DFT results

- triclinic Na<sub>2</sub>HfSi<sub>2</sub>O<sub>7</sub> (space group P-1, No. 2), (1-10)-oriented surface, atoms: as cut: band alignment in G0W0 (on r²SCAN's bands) quasiparticle ionisation energy (IE) from G_0W_0 9.86 eV, G0W0 electron affinity 1.94 eV
- hexagonal MgMn<sub>6</sub>Sn<sub>6</sub> (space group P6/mmm, No. 191): DFT-r2SCAN V/N 19 Å3/atom
- chalcopyrite CdSiAs<sub>2</sub>: G0W0 with spin-orbit coupling computed E<sub>g</sub> 1.5 eV; vs observed: band gap 1.55 eV (chalcopyrite, at Γ)
- trigonal Ti<sub>2</sub>C (space group R-3m, No. 166), (0001)-oriented surface: the study of a molecule's splitting in DFT (r²SCAN, on a path from the gas that only a learned potential relaxed) (remark: on (0001)) kinetic barrier to dissociative adsorption of H<sub>2</sub>O gas with the r2SCAN meta-GGA 0.00 eV
- triclinic CuSn<sub>8</sub>Ge<sub>15</sub>O<sub>48</sub> (space group P1, No. 1): DFT-r2SCAN V/N 13 Å3/atom
- LaTh4N5 (space group I4/m), (100) surface: r²SCAN+rVV10 surface energy 1.6 J/m²
- cubic MnFeCo<sub>2</sub> (space group Fm-3m, No. 225), (331)-oriented surface: DFT-r2SCAN electron work function 4.3 eV
- Ag4PbZn7In4Te16 (space group I-4): HSEsol computed E<sub>g</sub> 0.7 eV
- triclinic AgCd<sub>15</sub>Be<sub>8</sub>O<sub>24</sub> (space group P1, No. 1), (11-1)-oriented surface: DFT-r2SCAN surface energy 1.0 J/m²
- monoclinic Sn<sub>7</sub>MoO<sub>16</sub> (space group C2, No. 5): r²SCANh V/N 12 Å3/atom
- YSn2 (space group Cmcm), (151) surface: DFT-PBEsol electron work function 3.9 eV
- monoclinic AgIn<sub>2</sub>AsS<sub>2</sub> (space group Cc, No. 9), (101)-oriented surface: r²SCAN+rVV10 surface energy 0.6 J/m²
- raspite-type PbWO<sub>4</sub>, neutral W monovacancy, W-rich: DFT-r2SCAN energy of formation 12.6 eV
- orthorhombic RhSi (space group Pnma, No. 62), (011)-oriented surface: RPBE OH adsorption energy using the revised PBE functional of Hammer, Hansen and Nørskov -0.93 eV, COOH adsorption energy using the revised PBE functional of Hammer, Hansen and Nørskov -0.75 eV, ΔE_OH* − ΔE_COOH* calculated with RPBE -0.18 eV
- tetragonal KSn<sub>2</sub>Br<sub>5</sub> (space group I4/mcm, No. 140), (101)-oriented surface: r²SCAN+rVV10 CO adsorption energy E<sub>ads</sub> from the exchange-correlation functional used in this trial -0.274 eV, internal bond length r of CO(ads) 1.125 angstrom
- monoclinic V<sub>3</sub>WSb<sub>4</sub>O<sub>20</sub> (space group P2, No. 3): r²SCAN+rVV10 formation energy per atom -1.8 eV per atom